DFT results

a collision-limit estimate on CCSD(T)//PBE0-D3(BJ) gives the gas-phase reaction AlMe2(acac) → AlMe(acac) + Me (acac: acetylacetonato) (remark: not checked against measurements) a log10 of the upper-bound first-order rate constant (s⁻¹) in the high-pressure limit at 200 °C of -21.8, a log10 of the upper-bound first-order rate constant (s⁻¹) in the high-pressure limit at 300 °C of -14.7 and a log10 of the upper-bound first-order rate constant (s⁻¹) in the high-pressure limit at 400 °C of -9.8.